| formula | symmetry | case | functional | remark | result |
|---|---|---|---|---|---|
| hexagonal UPtAl | P6̄2m | neutral platinum vacancy (next to 3 Al and 6 U), 27-atom simulation cell | HSE06 | - | density of states within about 0.4 eV of the Fermi level 0.480 states/eV per atom; spin polarisation near the Fermi level -2.37 %; net spin moment of the cell 17.43 μB; largest spin moment on one atom 1.894 μB |
| hexagonal Mg₂CuAl | P6₃/mmc | (0001) facet, 12.6 Å thick layer | EAM (force field) | - | surface energy 0.50 J/m2 |
| tetragonal Y₂Sb | P4/nmm | (101) facet, 11.7 Å thick layer | r2SCAN | - | work function 2.85 eV |
| hexagonal TiMoS₂Te₂ | P6̄m2 | neutral sulfur vacancy, 24-atom simulation cell | LDA | - | density of states within about 0.4 eV of the Fermi level 0.447 states/eV per atom; net spin moment of the cell 0.000 μB; largest spin moment on one atom 0.000 μB |
| orthorhombic Si₂CGe | Pmc2₁ | aluminum at the silicon position (site 1 of 4), 1 of 16 replaced | HSE06 | doubtful: it includes the strain energy of another functional's geometry | substitution energy -0.65 eV |
| tetragonal Au₄Cu₄Ge | I4/mmm | (001) facet, 7.5 Å thick layer | r2SCAN | - | mean distance to the nearest neighbour 2.621 Å; distance between the film's outermost nuclei 5.832 Å; shortest distance between two atoms 2.501 Å |
| monoclinic Si₅C₇ | Pm | neutral silicon vacancy (site 4 of 5), 24-atom simulation cell | r2SCAN | doubtful: the result may have an error that comes from the set-up or the analysis | mean outward shift of the defect site's first shell of neighbours 0.378 Å |
| rhombohedral MnB₂GeO₆ | R3̄ | cadmium at the boron position, 1 of 8 replaced | r2SCAN+rVV10 | - | net spin moment of the cell 19 μB; largest spin moment on one atom 4.440 μB |
| IrSn₂ | - | slab model of the (311) surface, around 8 Å in thickness | r2SCAN | - | work function 4.65 eV |
| Al7P3As4 | R3m | Si substituting for Al (site 2 of 7), 1 in 21 | optB88-vdW | doubtful: it includes the strain energy of another functional's geometry | substitution energy 2.41 eV |
| cubic NaLi₂Sb | Fm3̄m | (110) facet, 7.2 Å thick layer | HSE06 | - | electron affinity 3.22 eV |
| cubic ZrAuZn₂ | Fm3̄m | (110) facet, 6.7 Å thick layer | optB88-vdW | doubtful: it includes the strain energy of another functional's geometry | surface energy 1.28 J/m2 |
| monoclinic Mg₄NiO₅ | C2/m | (100) facet, 8.6 Å thick layer | PBEsol | - | surface energy 3.12 J/m2 |
| monoclinic Na₂Li₂Ta₃NbTe₈ | Cm | - | r2SCAN | - | hole mass (harmonic mean over directions) 0.832 m_e; energy of mixing from NaLiNb2Te4 and NaLiTa2Te4 in the P-3m1 structure -0.659 meV/atom |
| 14H-lead iodide | - | two-dimensional (2D) nanosheet, N = 2 layers | r2SCAN+rVV10+SOC | - | ionization energy 6.34 eV |
| trigonal Sr₂Au₆Ge₃ | P31m | - | r2SCAN+SOC | - | density of states within about 0.4 eV of the Fermi level 0.372 states/eV per atom |
| orthorhombic MnAu₂Sn₆ | Immm | (001) facet, 14.3 Å thick layer | PBEsol | - | mean distance to the nearest neighbour 2.768 Å; distance between the film's outermost nuclei 11.62 Å; shortest distance between two atoms 2.721 Å |
| monoclinic BiNbO₄ (bismuth niobate) | C2/c | (010) facet, 11.2 Å thick layer | PBEsol | - | surface energy 0.92 J/m2 |
| Ba2LuInSe5 | P21 | neutral In-on-Lu antisite, 36-atom cell, from the pure elements | HSE06 | - | formation energy 3.90 eV |
| triclinic InGaB₂As₄ | P1 | (010) facet, 9.2 Å thick layer | BEEF-vdW | - | ionization energy 5.19 eV |
| Ti8AlSb2 | C2/m | (001) surface, 12.7 Å film | HISS | doubtful: it includes the strain energy of another functional's geometry | surface energy 1.54 J/m2 |
| tetragonal Mg₄Rh₅Zn | P4/mmm | neutral zinc vacancy, 40-atom supercell, elemental reference states | r2SCAN | - | formation energy 3.11 eV |
| Zn3Al3As2PS3 | Cm | - | r2SCAN | - | bulk modulus 78 GPa |
| orthorhombic TiCoGe | Pnma | (100) facet, 6.1 Å thick layer | PBEsol | - | surface energy 2.43 J/m2 |
| rhombohedral Zr₂B | R3m | neutral zirconium vacancy (site 2 of 4), 24-atom simulation cell | PBEsol | - | density of states within about 0.4 eV of the Fermi level 0.833 states/eV per atom |
| Ti2Ni | Fd-3m | Mo substituting for Ti (6-fold site), 1 in 16 | r2SCAN | - | substitution energy 0.73 eV |
| hexagonal Zr₄C₂SbS | P6̄m2 | scandium at the zirconium position (site 1 of 2), 1 of 16 replaced | r2SCAN+rVV10+SOC | - | substitution energy -0.11 eV |
| rhombohedral TlAgMnSnBr₆ | R3 | - | r2SCAN | - | volume 31.2 Å³/atom |
| Cs2AgCuO4 | Amm2 | (010) surface, 5.2 Å film | HSE06 | - | ionization energy 4.19 eV |
| tetragonal ZrBi | P4/nmm | (001) facet, 12.5 Å thick layer | PBEsol | - | work function 4.48 eV |
| tetragonal AgHg₂InTe₄ | I4̄2m | cadmium at the mercury position, 1 of 8 replaced | r2SCAN+SOC | doubtful: it includes the strain energy of another functional's geometry | substitution energy -0.64 eV |
| La2AgCu3 | Fmmm | - | r2SCAN | - | density of states within about 0.4 eV of the Fermi level 0.646 states/eV per atom |